Simulation summary

* an interstitial O2 molecule in amorphous InGaZnO4 of low density (4.75 g/cm³), at a site beside a void where it rests at charge 0 as a triplet O2 molecule, with O bonded to no metal, and O bonded to no metal: HSE (remark: a learned potential made the glass; not checked against measurements, and a related check on crystals missed; one site in one model; includes a lasting rearrangement of the glass) effective U parameter (correlation energy) 0.89 eV